Fm-3m YSb(100)/Pnma GeSe(100) | r²SCAN+rVV10 (remark: this method failed a lab check: work of separation) | ideal work of separation (W_sep): 0.667 J/m^2
P6₃/mmc Er(10-11)/Pmmn TaNi₃(100) | r²SCAN+rVV10 | ideal work of separation (W_sep): 3.74 J/m^2 | closest atomic contact across the interface: 2.49 Å | contact potential difference Φ(Er) − Φ(TaNi₃): -1.69 eV
F-43m ZnS(110)/R-3m RbLaO₂(10-14) | r²SCAN+rVV10 | ideal work of separation (W_sep): 0.672 J/m^2 | closest atomic contact across the interface: 1.91 Å | interface dipole: 2.15 eV
Pnma MoO₃(100)/Pa-3 PtAs₂(100) | r²SCAN+rVV10 | ideal work of separation (W_sep): 0.601 J/m^2 | closest atomic contact across the interface: 1.75 Å | interface dipole: 1.96 eV
Pnma SrSnO₃(001)/Pn-3m Cu₂O(110) | r²SCAN+rVV10 | ideal work of separation (W_sep): 1.35 J/m^2 | closest atomic contact across the interface: 1.86 Å | interface dipole: -0.242 eV
P2₁ HfZrO₄(102) [ferroelectric hafnia (210)]/P2₁/c Mg₃P₂O₈(011), coincidence cell 2 | r²SCAN+rVV10 | ideal work of separation (W_sep): 1.27 J/m^2 | closest atomic contact across the interface: 1.93 Å | interface dipole: -0.426 eV
TiAl(101)/Ti-terminated Ti₂SC(0001) | r²SCAN+rVV10 | separation work: 3.92 J/m^2 | work of adhesion (capped at twice the metal surface energy): 3.92 J/m^2 | wetting angle: 24.0 degrees | metal–substrate distance: 2.44 Å
P6₃/mmc PdTe(10-10)/Fm-3m Pt(100) | r²SCAN+rVV10 | ideal work of separation (W_sep): 2.66 J/m^2 | closest atomic contact across the interface: 2.53 Å | contact potential difference Φ(PdTe) − Φ(Pt): -0.886 eV
R-3m Bi₄Se₃(0001)/Fm-3m Al(111) | r²SCAN+rVV10 | ideal work of separation (W_sep): 0.627 J/m^2 | closest atomic contact across the interface: 2.95 Å | contact potential difference Φ(Bi₄Se₃) − Φ(Al): 0.347 eV
Pm-3m TmTl(111)/P2₁/c ZrO₂(110) | r²SCAN+rVV10 (remark: this method failed a lab check: work of separation) | ideal work of separation (W_sep): 1.93 J/m^2
Pm-3m NbIr3(110) on R-3m Sb(0001) | r²SCAN+rVV10 | ideal work of separation (W_sep): 3.27 J/m^2 | closest atomic contact across the interface: 2.68 Å | contact potential difference Φ(NbIr₃) − Φ(Sb): 0.450 eV
Pa-3 PdSb₂(100)/Cmcm YGe(010) | r²SCAN+rVV10 | ideal work of separation (W_sep): 1.65 J/m^2 | closest atomic contact across the interface: 2.97 Å | contact potential difference Φ(PdSb₂) − Φ(YGe): 2.04 eV
Fm-3m RbCl(110)/I4/mmm Dy₂O₂Te(101) | r²SCAN+rVV10 | ideal work of separation (W_sep): 0.556 J/m^2 | closest atomic contact across the interface: 2.74 Å | interface dipole: -0.324 eV
Immm LiC(011) on F-43m GaSb(110) | r²SCAN+rVV10 | ideal work of separation (W_sep): 0.327 J/m^2 | closest atomic contact across the interface: 2.03 Å | interface dipole: -1.49 eV
Cmcm YSi(010)/Fm-3m Th(111) | r²SCAN+rVV10 | ideal work of separation (W_sep): 1.61 J/m^2 | closest atomic contact across the interface: 3.21 Å | contact potential difference Φ(YSi) − Φ(Th): -1.07 eV
Ni(111) on CaSnO3(001) (orthorhombic perovskite structure) | r²SCAN+rVV10 (remark: this method failed a lab check: a work of adhesion's change between two substrates) | separation work: 2.16 J/m^2 | work of adhesion (capped at twice the metal surface energy): 2.16 J/m^2 | wetting angle: 97.3 degrees